Computed values

Sc3InAl3N7 in Cm, neutral Al vacancy (site 3 of 3), 42-atom cell by DFT (r2SCAN) (remark: doubtful: the moment doesn't fit the electron count, so bands are partly filled on this k-mesh) => net spin moment of the cell 2.483 μB, largest spin moment on one atom 0.356 μB